formula  system  theory  remark  result
InGaZnO₄ in the amorphous state  O atom (bonded to 2 Ga and 1 Zn at 1.84 to 1.95 Å), quenched, defect-free, sample ID 6  r2SCAN  such values missed their lab check; a learned potential made the glass  ¹⁷O quadrupolar coupling constant C_Q 3.73 MHz; ηQ 0.66
amorphous In-Ga-Zn oxide (In:Ga:Zn = 2:1:1)  O atom (bonded to 3 In and 1 Ga at 1.94 to 2.33 Å), defect-free, quenched sample 2  HSE06 on r2SCAN geometries  such values missed their lab check; a learned potential made the glass  ¹⁷O quadrupolar coupling constant C_Q -1.46 MHz
Ga₂O₃ in the amorphous state  O atom (bonded to 3 Ga; 3.14 Å from the defect) at an O vacancy holding one H (charge -1; as H on metal; the missing O was bonded to 3 Ga; nearest metals Ga at 1.7 Å, Ga at 1.9 Å, Ga at 2.3 Å, Ga at 3.4 Å and Ga at 3.6 Å)  HSE06 on r2SCAN geometries  such values missed their lab check; a learned potential made the glass; metals trap two of the electrons, and in HSE06 such forms are almost never as stable as charge +1  ¹⁷O quadrupolar coupling constant C_Q 6.00 MHz
amorphous mixed oxide of indium, gallium and zinc in the atomic proportions 1:1:4  O atom (bonded to 1 In, 1 Ga and 1 Zn; 2.72 Å from the defect) at interstitial H (charge -1; as H on metal; nearest metals Zn at 1.6 Å, Zn at 1.7 Å, Zn at 2.9 Å, Ga at 3.2 Å and In at 3.5 Å)  r2SCAN  such values missed their lab check; a learned potential made the glass; usually not the lowest form at this charge; includes a lasting rearrangement of the glass; the sign means little, as η is near 1  ¹⁷O quadrupolar coupling constant C_Q 4.78 MHz; ηQ 0.96
amorphous mixed oxide of indium, gallium and zinc in the atomic proportions 1:3:6  O atom (bonded to 2 In and 1 Zn; 3.52 Å from the defect) at interstitial H (charge -1; as H on metal; nearest metals Ga at 1.6 Å, Zn at 2.1 Å, In at 2.7 Å, Zn at 3.2 Å and Ga at 3.3 Å)  LAK on r2SCAN geometries  such values missed their lab check; a learned potential made the glass; usually not the lowest form at this charge; includes a lasting rearrangement of the glass  ¹⁷O quadrupolar coupling constant C_Q 4.58 MHz
amorphous mixed oxide of indium, gallium and zinc in the atomic proportions 3:1:2  O atom (bonded to 2 In and 2 Zn; 3.14 Å from the defect) at interstitial H (charge -1; as a hydroxyl; nearest metals Ga at 2.4 Å, In at 2.6 Å, Zn at 2.7 Å, In at 2.7 Å and In at 2.9 Å)  r2SCAN  such values missed their lab check; a learned potential made the glass; metals trap two of the electrons, and in HSE06 such forms are almost never as stable as charge +1; includes a lasting rearrangement of the glass  ¹⁷O quadrupolar coupling constant C_Q 1.23 MHz; ηQ 0.44
amorphous indium-zinc oxide (1:1 In:Zn)  O atom (bonded to 2 In and 2 Zn; 2.57 Å from the defect) at an O vacancy holding one H (charge -1; as H on metal; the missing O was bonded to 1 In and 3 Zn; nearest metals Zn at 1.8 Å, Zn at 2.1 Å, In at 2.2 Å, Zn at 2.4 Å and Zn at 3.3 Å)  LAK on r2SCAN geometries  such values missed their lab check; a learned potential made the glass; it may ionize in a larger cell; metals trap two of the electrons, and in HSE06 such forms are almost never as stable as charge +1  ¹⁷O quadrupolar coupling constant C_Q 1.68 MHz
amorphous indium-gallium oxide (1:5 In:Ga)  O atom (bonded to 2 In and 1 Ga; 2.99 Å from the defect) at interstitial H (charge +1; as a hydroxyl; nearest metals Ga at 2.4 Å, Ga at 2.5 Å, In at 2.5 Å, Ga at 2.8 Å and Ga at 2.9 Å)  r2SCAN  such values missed their lab check; a learned potential made the glass  ¹⁷O quadrupolar coupling constant C_Q 4.11 MHz; ηQ 0.88
amorphous mixed oxide of indium, gallium and zinc in the atomic proportions 4:2:3  O atom (neighbours In at 2.01 Å (which has 5 O), In at 2.12 Å (6 O), In at 2.20 Å (5 O); 2.64 Å from the defect) at an O vacancy holding one H (charge -1; as H on metal; the missing O was bonded to 2 In and 1 Ga; nearest metals In at 1.9 Å, In at 2.1 Å, Ga at 2.9 Å, In at 3.1 Å and Ga at 3.2 Å)  LAK on r2SCAN geometries  such values missed their lab check; a learned potential made the glass; it may ionize in a larger cell; metals trap two of the electrons, and in HSE06 such forms are almost never as stable as charge +1; includes a lasting rearrangement of the glass  ¹⁷O quadrupolar coupling constant C_Q 5.14 MHz; ηQ 0.52
amorphous gallium-zinc oxide (1:1 Ga:Zn)  O atom (bonded to 1 Ga and 3 Zn at 1.87 to 2.08 Å), quenched, defect-free, sample ID 1  LAK on r2SCAN geometries  such values missed their lab check; a learned potential made the glass  ¹⁷O quadrupolar coupling constant C_Q 2.94 MHz
amorphous mixed oxide of indium, gallium and zinc in the atomic proportions 2:2:1  O atom (bonded to 1 In and 2 Ga; 2.87 Å from the defect) at interstitial H (charge -1; as a hydroxyl; nearest metals Zn at 2.4 Å, In at 2.7 Å, In at 2.8 Å, Ga at 2.9 Å and In at 3.1 Å)  LAK on r2SCAN geometries  such values missed their lab check; a learned potential made the glass; metals trap two of the electrons, and in HSE06 such forms are almost never as stable as charge +1; the sign means little, as η is near 1  ¹⁷O quadrupolar coupling constant C_Q 4.64 MHz
amorphous mixed oxide of indium, gallium and zinc in the atomic proportions 1:1:2  O atom (bonded to 2 In and 2 Zn; 3.78 Å from the defect) at an O vacancy holding two H (charge +2; as one H on metal and a hydroxyl; the missing O was bonded to 1 In and 3 Zn; nearest metals Zn at 2.0 Å, Zn at 2.0 Å, In at 2.1 Å, Zn at 2.4 Å and Zn at 3.6 Å)  r2SCAN  such values missed their lab check; a learned potential made the glass  ¹⁷O quadrupolar coupling constant C_Q 1.85 MHz; ηQ 0.89
amorphous indium-gallium oxide (1:1 In:Ga)  O atom (bonded to 2 In and 1 Ga; 3.50 Å from the defect) at an O vacancy (charge 0; the missing O was bonded to 3 In; nearest metals In at 1.7 Å, In at 1.9 Å, In at 2.6 Å, Ga at 3.4 Å and Ga at 3.5 Å)  LAK on r2SCAN geometries  such values missed their lab check; a learned potential made the glass  ¹⁷O quadrupolar coupling constant C_Q 4.01 MHz
amorphous Ga-Zn oxide (Ga:Zn = 5:1)  O atom (bonded to 2 Ga and 1 Zn at 1.85 to 2.04 Å), defect-free, quenched sample 2  r2SCAN with semicore states  such values missed their lab check; a learned potential made the glass; the sign means little, as η is near 1  ¹⁷O quadrupolar coupling constant C_Q 4.20 MHz
amorphous mixed oxide of indium, gallium and zinc in the atomic proportions 5:1:6  O atom (bonded to 3 In and 1 Zn; to 2 In and 2 Zn without the defect; 2.50 Å from the defect) at an O vacancy (charge +2; the missing O was bonded to 2 In and 2 Zn; nearest metals Zn at 1.9 Å, In at 2.2 Å, In at 2.3 Å, Zn at 2.6 Å and Ga at 3.2 Å)  r2SCAN  such values missed their lab check; a learned potential made the glass; the sign means little, as η is near 1  ¹⁷O quadrupolar coupling constant C_Q 2.30 MHz; ηQ 0.90
amorphous mixed oxide of indium, gallium and zinc in the atomic proportions 3:2:1  O atom (bonded to 2 In, 1 Ga and 1 Zn at 1.78 to 2.47 Å), quenched, defect-free, sample ID 2  r2SCAN with semicore states  such values missed their lab check; a learned potential made the glass  ¹⁷O quadrupolar coupling constant C_Q 4.41 MHz